At the PET-OMat-S (machine-learned potential) level, ordered InP₀.₂₅As₀.₇₅ (P3m1) shows an average volume per atom of 28.9 Å³/atom.
According to MACE-MPA-0 (machine-learned potential), Al₃Ag₂Ta (P4mm) has a lowest ω_opt(Γ) (< 0 if imaginary) of 47.46 cm^-1.
At the B3PW91 level, MgK₂GeTe₄ (I4̄2m) shows an average volume per atom of 34.4 Å³/atom.
According to DFT (LDA), ScOBr (Imma) has an enthalpy of formation of -2.99 eV/atom.
According to r2SCAN+rVV10, AgF (I4/mmm) (on the lattice of HgF) has a mean nearest-neighbour (NN) spacing of 2.420 angstrom and an average Ag-site bond length (first coordination sphere) of 2.420 angstrom.
At the r2SCAN-L level, Zn₂Pt₃Ta (P4/mmm) shows an enthalpy of formation of -0.60 eV/atom.
At the PET-MAD-S 1.6 (machine-learned potential) level, Pd₃TaTi₄ (P4/mmm) shows a lowest ω_opt(Γ) (< 0 if imaginary) of 55.81 cm^-1.
At the DFT-HSE06 level, La2InGa (P4/mmm) shows a DOS within ~0.2 eV of EF of 0.413 states/eV per atom and an average Fermi velocity of 4.309 10⁵ m/s.
At the DD-r2SCANH level, BaHSCl (P6₃mc) shows a calculated band-gap energy of 6.24 eV.
According to DFT-HSE06, CdPb₆Se₇ (I4/mmm) has a lowest ω_opt(Γ) (< 0 if imaginary) of -58.11 cm^-1.
According to DFT-PBEsol, Tl₂Li₂STe₃ (C2) (-1% biaxial strain in the (001) plane) has an average volume per atom of 30.2 Å³/atom.
At the LAK level, InLa₃O (P4/mmm) (remark: doubtful: it relaxed to a cell whose proportions differ from the given one's by over 8%) shows an enthalpy of formation of -1.45 eV/atom.
At the DFT-r2SCAN level, ordered Sc₀.₅In₀.₅N (Pmmn) (-3% uniaxial strain along [001]) (remark: without LO-TO splitting) shows a highest Γ-point phonon frequency of 611 cm^-1.
According to TASK, PtSnTiSe₆ (Cm) has a harmonic mean of the directional hole effective masses of 0.513 m0.
According to PET-OMAD-S (machine-learned potential), LuCuGa (P63/mmc) has a lowest ω_opt(Γ) (< 0 if imaginary) of -51.48 cm^-1.
According to DFT-PBEsol, CdMgSeTe (R3m) has a bulk modulus of 43 GPa.